{"compound": "Ga₂Al₂P₃As(11-20) slab", "space_group": "P3m1, #156", "system": "5.8 Å thin film", "method": "HSE06", "E_vac − E_CBM [eV]": 4.30}
{"compound": "CaAuZn₃(110) slab", "space_group": "Cmcm, #63", "system": "15.3 Å thin film", "method": "LDA", "remark": "doubtful: it includes the strain energy of another functional's geometry", "surface energy [J m⁻²]": 1.24}
{"compound": "6H-carborundum", "space_group": "P6₃mc, #186", "system": "Fe incorporated on the Si sublattice (site 3 of 3), 1/24 substitution", "method": "LDA", "remark": "doubtful: it includes the strain energy of another functional's geometry", "energy of substitution [eV]": 3.56}
{"compound": "Ir₃Zn(11-20) slab", "space_group": "P-6m2, #187", "system": "6.8 Å thin film", "method": "MVS", "density of states within about 0.2 eV of the Fermi energy [states/eV per atom]": 1.088}
{"compound": "MgCd₃Te₄", "space_group": "Amm2, #38", "system": "S incorporated on the Te sublattice (next to 2 Cd and 2 Mg), 1/16 substitution", "method": "r²SCAN", "energy of substitution [eV]": -0.59}
{"compound": "Ti2Nb3CN4", "space_group": "P-6m2", "system": "neutral C vacancy, 40-atom cell", "method": "HSE06", "density of states within about 0.4 eV of the Fermi energy [states/eV per atom]": 0.231}
{"compound": "TaPtS₂Se₂", "space_group": "P3m1, #156", "system": "neutral Pt-on-Ta antisite, 24 atoms per supercell, pure elements as reference", "method": "LDA", "remark": "doubtful: it includes the strain energy of another functional's geometry", "E_f [eV]": 2.14}
{"compound": "Sc₂CoSiGe", "space_group": "C2/m, #12", "method": "PET-OMat-S (machine-learned potential)", "arithmetic mean of the Voigt and Reuss shear moduli [GPa]": 70.79, "Young's modulus (Voigt–Reuss–Hill average) [GPa]": 175.6, "ν_VRH": 0.240, "longitudinal wave velocity of the polycrystalline aggregate [km/s]": 6.431, "speed of sound (shear waves, polycrystal) [km/s]": 3.761, "Debye temperature ΘD from the average sound velocity [K]": 487.1}
{"compound": "MgY₂Pt₃Ge₄", "space_group": "P-4m2, #115", "system": "neutral Pt-on-Ge antisite (site 2 of 3), 30 atoms per supercell, pure elements as reference", "method": "PBEsol", "E_f [eV]": 0.68}
{"compound": "K₂IrF₆ (potassium hexafluoroiridate(IV))", "space_group": "P-3m1, #164", "method": "HISS", "remark": "doubtful", "calculated largest gap near EF [eV]": 3.192}
{"compound": "LaPt3Sb", "space_group": "I4mm", "method": "PET-OMat-S (machine-learned potential)", "E_f [eV/atom]": -0.80}
{"compound": "GeCu₂O₄", "space_group": "C2/c, #15", "system": "Ag incorporated on the Cu sublattice, 1/8 substitution", "method": "PBEsol", "remark": "doubtful: it relaxed to a cell whose proportions differ from the given one's by over 8%", "calculated largest gap near EF [eV]": 0.202, "calculated E_LUMO − E_HOMO [eV]": 0.000}
{"compound": "TaMoRhCo", "space_group": "Fmmm, #69", "method": "optB88-vdW", "cell volume per atom [A^3/atom]": 14.4}
{"compound": "FeCo4Ni4", "space_group": "I4/mmm", "method": "PET-OMat-S (machine-learned potential)", "bulk elastic modulus [GPa]": 182}
{"compound": "InGaAl₃P₅(100) slab", "space_group": "Imm2, #44", "system": "7.8 Å thin film", "method": "sX-LDA", "calculated bandgap energy [eV]": 1.59}
{"compound": "Y₃Sc₃IrTe₂", "space_group": "P31m, #157", "system": "neutral N interstitial, supercell size: 27 atoms", "method": "r²SCAN", "density of states within about 0.4 eV of the Fermi energy [states/eV per atom]": 0.753}